r2SCAN+rVV10 predicts that MoF6 on the fluorinated rutile SnO2(110) surface carrying 4.7 terminal and 4.7 bridging F atoms per nm² (adsorbed as the whole molecule, 0.78 per square nanometre) has a Bader net charge on the adsorbed molecule or its fragments of 0.00 e and a VL shift upon adsorption of -0.17 eV.